HSE06 run on La6SbAs2Te3 in C2/m finished: calculated band gap = 0.00 eV
LAK run on Hf3TiBi2P2 in P3m1 (remark: doubtful: it includes the strain energy of another functional's geometry) finished: ΔHf = -0.71 eV/atom